First-principles data

r2SCAN meta-GGA gives trigonal Ge7PbSn4 (P3m1, trigonal) (remark: without LO-TO splitting) a highest phonon wavenumber at q = 0 (without LO–TO splitting) of 257 cm⁻¹.